Relaxed structures from a DFT study of these cases:
- (cyclopentadienyl)tris(dimethylamido)hafnium adsorbed on a full inhibitor layer of ethanethiol (bound by EtSH → C2H5S* + ½ H2; 6.1 per nm²) on bare W(110)
- the reaction HfCp(NMe2)3 → C11H22HfN3* + H* (by C-H scission; HfCp(NMe2)3 = (cyclopentadienyl)tris(dimethylamido)hafnium) at a full inhibitor layer of ethanethiol (bound by EtSH → C2H5S* + ½ H2; 6.1 per nm²) on bare W(110)
- the reaction HfCp(NMe2)3 → Hf(C5H5)(NMe2)2* + NMe2* (HfCp(NMe2)3 = (cyclopentadienyl)tris(dimethylamido)hafnium) at a full inhibitor layer of ethanethiol (bound by EtSH → C2H5S* + ½ H2; 6.1 per nm²) on bare W(110)
- the reaction [C2H5S]* + HfCp(NMe2)3 → NMe2* + [C2H5S]Hf(C5H5)(NMe2)2 (HfCp(NMe2)3 = (cyclopentadienyl)tris(dimethylamido)hafnium) at a full inhibitor layer of ethanethiol (bound by EtSH → C2H5S* + ½ H2; 6.1 per nm²) on bare W(110)
- (cyclopentadienyl)tris(dimethylamido)hafnium adsorbed on a full inhibitor layer of ethanethiol (bound by EtSH → C2H5S* + ½ H2; 6.1 per nm²), less one molecule per cell, on bare W(110)
- the reaction HfCp(NMe2)3 → C11H22HfN3* + H* (by C-H scission; HfCp(NMe2)3 = (cyclopentadienyl)tris(dimethylamido)hafnium) at a full inhibitor layer of ethanethiol (bound by EtSH → C2H5S* + ½ H2; 6.1 per nm²), less one molecule per cell, on bare W(110)
- the reaction [C2H5S]* + HfCp(NMe2)3 → NMe2* + [C2H5S]Hf(C5H5)(NMe2)2 (HfCp(NMe2)3 = (cyclopentadienyl)tris(dimethylamido)hafnium) at a full inhibitor layer of ethanethiol (bound by EtSH → C2H5S* + ½ H2; 6.1 per nm²), less one molecule per cell, on bare W(110)
- the reaction HfCp(NMe2)3 → Hf(C5H5)(NMe2)2* + NMe2* (HfCp(NMe2)3 = (cyclopentadienyl)tris(dimethylamido)hafnium) at a full inhibitor layer of ethanethiol (bound by EtSH → C2H5S* + ½ H2; 6.1 per nm²), less one molecule per cell, on bare W(110)

They can include metastable forms and reference structures, such as a clean host or a free molecule. Learned potentials proposed many of the starting structures, and made any amorphous part.

A slab (C29H68HfN3S9W84), relaxed in r2SCAN+rVV10 with the first 42 atoms held:
194
Lattice="12.9382 0 0 -5.9863 11.47 0 0 0 32.5" pbc="T T F"
W 3.862 0.273 6
W 11.586 0.819 6
W 6.373 1.365 6
W 1.159 1.912 6
W 8.883 2.458 6
W 3.669 3.004 6
W -1.545 3.55 6
W 6.179 4.096 6
W 0.965 4.643 6
W 8.69 5.189 6
W 3.476 5.735 6
W -1.738 6.281 6
W 5.986 6.827 6
W 0.772 7.374 6
W 8.497 7.92 6
W 3.283 8.466 6
W -1.931 9.012 6
W 5.793 9.558 6
W 0.579 10.104 6
W -4.635 10.651 6
W 3.09 11.197 6
W 0 0 8.235
W 7.724 0.546 8.235
W 2.51 1.092 8.235
W 10.235 1.639 8.235
W 5.021 2.185 8.235
W -0.193 2.731 8.235
W 7.531 3.277 8.235
W 2.317 3.823 8.235
W 10.042 4.37 8.235
W 4.828 4.916 8.235
W -0.386 5.462 8.235
W 7.338 6.008 8.235
W 2.124 6.554 8.235
W -3.09 7.101 8.235
W 4.635 7.647 8.235
W -0.579 8.193 8.235
W 7.145 8.739 8.235
W 1.931 9.285 8.235
W -3.283 9.832 8.235
W 4.441 10.378 8.235
W -0.772 10.924 8.235
W 3.853 0.27 10.466
W 11.592 0.815 10.463
W 6.372 1.364 10.485
W 1.153 1.92 10.467
W 8.886 2.461 10.47
W 3.672 3.007 10.465
W -1.546 3.546 10.465
W 6.171 4.096 10.466
W 0.971 4.638 10.465
W 8.689 5.186 10.485
W 3.469 5.744 10.468
W -1.737 6.283 10.472
W 5.989 6.832 10.467
W 0.77 7.37 10.465
W 8.486 7.917 10.469
W 3.287 8.461 10.467
W -1.931 9.009 10.484
W 5.786 9.565 10.469
W 0.581 10.106 10.471
W -4.634 10.653 10.466
W 3.087 11.194 10.463
W 7.738 0.547 12.615
W 10.231 1.629 12.639
W 5.019 2.171 12.616
W 10.057 4.371 12.623
W -0.388 5.452 12.641
W 7.338 5.991 12.624
W -0.565 8.19 12.618
W 1.924 9.276 12.642
W -3.282 9.815 12.617
W 0.006 0.003 12.654
W 2.526 1.087 12.654
W -0.17 2.722 12.685
W 7.535 3.278 12.742
W 2.321 3.826 12.663
W 4.842 4.911 12.651
W 2.148 6.548 12.688
W -3.085 7.102 12.735
W 4.635 7.649 12.666
W 7.157 8.732 12.667
W 4.459 10.374 12.679
W -0.769 10.924 12.736
S 9.324 2.959 14.499
S 5.684 3.581 14.544
S -1.33 6.761 14.509
S 0.995 10.615 14.509
S -2.635 11.214 14.542
S 7.977 7.377 14.552
S 1.235 2.97 14.716
S 3.537 6.808 14.723
S 5.889 10.572 14.69
H 10.979 1.136 15.647
H 6.167 6.174 15.641
H -4.539 10.197 15.624
H 7.457 1.192 15.735
H 3.747 2.659 15.651
H 0.211 4.956 15.664
H 2.356 8.708 15.665
H -0.753 8.809 15.708
H 8.767 0.004 15.868
C 7.686 0.144 15.94
C 4.799 2.689 15.943
H -1.826 3.716 15.896
H 0.487 7.548 15.867
C -0.583 7.752 15.926
H 4.097 8.824 15.922
C 11.752 0.444 15.98
H -0.229 0.968 15.955
H 5.184 1.668 15.952
C 10.031 3.801 16.019
C 1.024 4.31 15.997
H 1.951 4.886 15.98
H 9.754 4.856 15.952
C 7.091 6.609 16.023
C 3.239 8.152 15.978
C -3.528 10.403 15.981
H -3.018 9.453 16.157
H 7.745 5.807 16.375
H 6.145 8.426 16.67
H 2.051 0.826 16.92
C 6.836 7.679 17.062
C 5.029 3.418 17.249
H 4.68 4.452 17.182
C -1.202 7.321 17.236
H -2.276 7.525 17.236
C -3.51 11.325 17.181
H 9.737 2.057 17.261
C 9.512 3.125 17.27
H 7.755 8.203 17.344
C 1.12 11.135 17.254
H 0.033 11.248 17.269
C 5.487 11.314 17.345
H -0.144 3.087 17.362
H 8.43 3.24 17.356
C 0.763 3.698 17.36
H -1.068 6.251 17.411
H 2.199 6.895 17.41
C 3.084 7.536 17.354
H 1.35 10.082 17.429
H 4.525 10.793 17.37
H 6.088 3.429 17.515
H 3.492 0.016 17.552
H 3.952 6.922 17.604
H 6.26 10.595 17.624
H 1.593 3.062 17.675
H 6.408 7.246 17.972
H -4.105 10.898 17.994
H 7.519 0.248 18.084
H 11.454 0.625 18.111
H 4.481 2.926 18.06
H 0.639 4.482 18.114
H -0.754 7.868 18.072
H 2.991 8.311 18.122
H 9.964 3.567 18.162
H 9.005 6.597 18.312
H 6.866 5.123 18.946
C 8.936 5.919 19.147
H -3.115 8.513 19.34
H 5.405 8.872 19.442
C 7.806 5.136 19.478
H 4.687 6.503 19.753
C 9.954 5.646 20.091
H -2.004 6.099 20.114
H -3.218 10.11 20.086
C -2.956 9.058 20.27
C 5.804 8.851 20.468
H -1.877 9.036 20.498
H 6.661 9.524 20.513
C 8.123 4.38 20.628
C 5.075 6.595 20.78
N 6.192 7.513 20.865
C 9.451 4.697 21.008
H 7.468 3.688 21.138
H 5.358 5.594 21.12
H 5.018 9.25 21.127
Hf 8.043 6.821 21.353
H 4.237 6.926 21.412
N -3.746 8.508 21.351
H 9.98 4.286 21.855
H -3.91 10.354 22.37
C -3.577 9.321 22.546
H -2.521 9.371 22.851
N 7.815 6.438 23.343
H -4.156 8.914 23.375
H 5.76 6.802 23.52
H -3.063 6.072 23.574
C 8.943 6.009 24.143
C 6.597 6.45 24.123
H 8.834 4.973 24.501
H 6.347 5.45 24.511
H 9.064 6.649 25.03
H 6.689 7.117 24.994
